| Crystal | Functional | Remark | Nearest O neighbor distance at the minimum-energy binding site [Å] | Adatom height at the lowest-energy site, relative to the outermost atom of the clean surface [Å] | Bader partial charge at the energetically preferred site [e] | Adatom local spin magnetic moment, magnitude, by Hirshfeld analysis at the energetically most favourable site [μB] |
|---|---|---|---|---|---|---|
| a single Ga adatom on bare MgO(100) | r²SCAN+rVV10 | - | 2.09 | 2.20 | -0.06 | 0.60 |
| single Zr_ad on TiN(111) + 1 ML O (adlayer at the next N lattice positions) | r²SCAN+rVV10 | an idealized termination | 2.00 | 1.21 | 1.85 | 0.63 |
| single Au adatom on bare rutile TiO2(110) | r²SCAN+rVV10 | depends on the slab's thickness | 2.25 | 1.15 | 0.04 | 0.68 |
| a single Fe adatom on bare α-quartz SiO2(0001), closed by siloxane bridges | r²SCAN+rVV10 | - | 2.27 | 2.19 | 0.07 | 3.93 |